Calculated properties

## monoclinic InGa5N6 in Cm, No. 8
GGA-PBEsol results
min. N–1NN distance: 1.919 Å
longest N–neighbour distance in the first coordination sphere: 2.119 Å